Calculated properties

trigonal Al1 N1 O4 (P3121, #152), [0001], [1-100] shear strain component = +4.5% by PBEsol (remark: doubtful) → reciprocal of the direction-averaged inverse hole effective mass 5.156 m_e